Calculated properties

According to r²SCAN ΔSCF on r²SCAN+rVV10 geometries, a C atom (bonded to H and 2 C; one of 3 alike) of intact adsorbed aniline on bare Si(100) in the p(2×2) buckled-dimer reconstruction (surface coverage 0.85 nm⁻²) (remark: not checked against measurements) has an initial-state part of the C 1s shift (relative to C bonded to H and 2 C in gaseous aniline, 1.39 and 1.39 Å from its heavy neighbours) of 1.39 eV.
According to r²SCAN+rVV10, polar orthorhombic (Pca21) HfO2 with Ca on 6.25% of the cation sites and compensating vacancies on 3.12% of the O sites ((001) film at 0% biaxial strain, one quasi-random Hf30Ca2O62 cell) (remark: not checked against measurements) has an a-axis length of 5.241 angstrom, a cell length b of 5.023 angstrom and a c of 5.085 angstrom.
According to rev-vdW-DF2, CHNH₂ adsorbed on the Co/Si-terminated CoSi₂(110) surface has a closest C(ads)–Si(surf) contact of 1.86 angstrom, a closest C(ads)–Co(surf) contact of 2.00 angstrom, a closest N(ads)–Co(surf) contact of 2.05 angstrom, an internal C-H bond length of the adsorbate of 1.09 angstrom, an internal C-N bond length of the adsorbate of 1.41 angstrom and an internal N-H bond length of the adsorbate of 1.02 angstrom.
At the r²SCAN-D4/SMD//B3LYP-D4 with no outer waters and a literature proton hydration energy level, the acid dissociation [WO(OH)₃(H₂O)₂] ⇌ [WO(OH)₄(H₂O)]⁻ + H⁺ in water (remark: the same calculation in ωB97M-V/SMD missed its lab check; the method's mean absolute error on like measurements is 4.0 log units) shows a negative base-10 logarithm of the acid dissociation constant at 25 °C of 3.3.
According to r²SCAN+rVV10, Au single atom on pristine GaSe monolayer, free-standing (where the adatom comes to rest) (remark: this method missed its lab check) has an out-of-plane distance from the centre plane of the sheet of 4.25 angstrom.
According to PBEsol (partly with r²SCAN force constants) + T-matrix and Boltzmann transport, a phosphorus atom occupying an antimony lattice site (PSb) in zinc-blende gallium(III) antimonide (charge-neutral) (remark: the same calculation in r2SCAN missed its lab check; the host's gap nearly or wholly closes in this functional) has a lattice thermal conductivity at 300 K for a defect concentration of 1 × 10¹⁷ cm⁻³ of 29.9 W/m-K, a phonon heat conductivity for 1 × 10¹⁸ defects per cubic centimetre at 300 K of 29.8 W/m-K, a phonon thermal conductivity at 300 K and a defect density of 1 × 10¹⁹ cm⁻³ of 28.6 W/m-K, a lattice contribution to the thermal conductivity at 300 K with 1 × 10²⁰ defects per cm³ of 21.6 W/m-K and a phonon thermal conductivity at 300 K and a defect density of 1 × 10²¹ cm⁻³ of 9.97 W/m-K.
At the r²SCAN+rVV10 level, Mg-substituted wurtzite ZnO (33.3% cation-site substitution) ((0001)-oriented film at -1% epitaxial strain, biaxial, one Zn₃₂Mg₁₆O₄₈ special quasirandom structure, uniform switching through the hexagonal layered (h-BN-type) phase) shows a switched charge density along c divided by two (Ps) of 87.0 μC/cm², a mean anion–cation relative displacement of 1.275 angstrom and an effective anion charge averaged over the switching path of -1.98 e.
At the r²SCAN-D4/SMD//B3LYP-D4 level, the Si–O bond-breaking reaction of the SiO₂ model cluster Si(OSiH₃)₂F-OSiH₃ with HF and HCl in water (microsolvated by 3 additional H2O, c(preassociated etchant) = 1 mol/L, associative path) (remark: this method missed its lab check; the change with temperature is unreliable) shows a log10 of the per-bond transition state theory rate in s⁻¹ at 80 °C with 1 M preformed etchant complex of 2.0.